First-principles data

Formula, System, Method, Remark, Quadrupole coupling C_Q of ⁷¹Ga [MHz]
amorphous InGaZnO₄ generated with a cooling rate of 3 K/ps, "Ga atom (bonded to 5 O; 2.67 Å from the defect) at an O vacancy (charge 0; the missing O was bonded to 1 In, 1 Ga and 2 Zn; nearest metals Zn at 1.4 Å, Zn at 1.7 Å, In at 2.3 Å, Ga at 2.7 Å and Ga at 3.1 Å)", HSE06 on r²SCAN geometries, such values missed their lab check; a learned potential made the glass; includes a lasting rearrangement of the glass, 15.7